First-principles data

Compound	Space group	Case	Functional	Result
GeN3O2Y3	Fmm2	+0.75% equibiaxial strain in (001)	r2SCAN	hole mass (harmonic mean over directions) 0.994 m_e; energy relative to the unstrained cell 1.287 meV/atom; mean in-plane stress, positive in tension 2.442 GPa
GeO6RuSr2	I4/m	-	PBEsol	density of states within about 0.2 eV of the Fermi level 0.424 states/eV per atom; spin polarisation near the Fermi level -91.01 %; largest spin moment on one atom 1.315 μB